First-principles data

When monoclinic SnGe2O6(001) in C2/c, no. 15 (5.3 Å thick film) is calculated with LAK (remark: doubtful: it includes the strain energy of another functional's geometry), the surface energy is 1.50 J/m2.

When zinc-blende CdS in F-43m is calculated with PBEsol+D3(BJ), the Poisson's ratio (Hill average) is 0.387, the longitudinal speed of sound in a polycrystal is 4.242 km/s, the transverse speed of sound in a polycrystal is 1.820 km/s and the elastic Debye temperature is 211.2 K. When CdS (P63mc) is measured, the longitudinal speed of sound is 4.5 km/s (300 K). When CdS (hexagonal, P63mc) is measured, the Poisson's ratio is 0.38 (polycrystal, 293 K) and the Debye temperature is 215 K. When CdS (hexagonal, class 6mm, P63mc) is measured, the transverse speed of sound is 1800 m/s (piezoelectrically stiffened shear mode v4D).